DFT results

Crystal & Space group & System & Method & Remark & Result \\
\hline
free pair of neutral selenium and rhenium atoms & - & lowest-energy electronic solution found, vs. two non-interacting atoms & scalar-relativistic Hartree-Fock & not checked against measurements & energy relative to the separated atoms at R = 0.8 Å 521.8 eV; energy relative to the separated atoms at R = 0.9 Å 323.4 eV \\
bare (110) face of molybdenum & - & reaction MoO2Cl2 → MoO2Cl* + Cl* at a full inhibitor layer of hexanethiol (bound by HexSH → C6H13* + S* + ½ H2; 2.6 per nm²), cell footprint 1.54 nm², gas pressure set to 10 Pa & transition-state theory on optB88-vdW//r2SCAN+rVV10 & not checked against measurements; a higher saddle may lie on the way; from a constrained structure, not a true saddle; the inhibitors move aside, over an unknown barrier; the product can fall back, so it assumes a further step that takes 1 s; with estimated vibrations & log10 of the net rate per site in s⁻¹ at 250 °C, ignoring competing reactions 0.8; log10 of the net rate per site in s⁻¹ at 400 °C, ignoring competing reactions 0.6; log10 of the net rate per site in s⁻¹ at 550 °C, ignoring competing reactions -0.4 \\
Al_5/ZrN(100) (clean surface) & - & before reaction with the surface & RPBE & the same calculation in r2SCAN+rVV10 missed its lab check; the program warned about an electronic state & energy of the heaped or upright form less the flat-lying form 0.21 eV \\
w-AlN:B with B at 16.7% of cation sites & - & (0001) growth plane, 0% biaxial strain, disorder represented by a single quasi-random Al40B8N48 supercell & r2SCAN+rVV10 & - & cell volume normalized per cation site 19.10 Å3; lattice parameter ratio c/a 1.604; mean u parameter 0.3813; mean in-plane stress (tensile positive) 0.0 GPa \\
Al atom adsorbed on free-standing defective graphene with a tetravacancy, one C and its first-neighbour shell being absent & - & - & rev-vdW-DF2 on r2SCAN+rVV10 geometries & the same calculation in r2SCAN+rVV10 missed its lab check & binding energy at the most stable site, relative to the free atom (positive = bound) 1.77 eV; E_TS (through-sheet penetration, free atom = 0) -1.81 eV; energy at the most stable site relative to an adatom on the pristine sheet -0.63 eV; energy of the penetration transition state referenced to the adatom on the pristine sheet -0.66 eV \\
α-PbO2 phase of TiO2 with 2 P substituting for Ti and 2 N for O per 8-formula-unit cell & - & relaxed to zero stress, lowest-energy configuration sampled & HSE06 on r2SCAN+rVV10 geometries & the same calculation in r2SCAN+rVV10 missed its lab check; the rutile cell is partly reconstructed; the α-PbO2-type cell is probably only metastable; these methods wrongly put other TiO2 phases below rutile; the α-PbO2-type cell's phonons weren't tested & E − E_rutile 14.9 meV per formula unit \\
diamond cubic Si & Fd-3m & vacancy of Si next to interstitial Li, charge +1, spin 1, about Cs symmetry & PBEsol on HSE06 geometries & - & sum of Li atomic spin populations 0.22 electrons; sum of Si atomic spin populations 1.78 electrons \\
calcium- and zirconium-codoped wurtzite AlN, with 16.7% and 16.7% of cation sites occupied, respectively & - & (0001) growth plane, +1% biaxial strain, disorder represented by a single quasi-random Al32Ca8Zr8N48 supercell & DFT-PBEsol & not checked against measurements & longitudinal acoustic velocity along c (open circuit) 7.76 km/s \\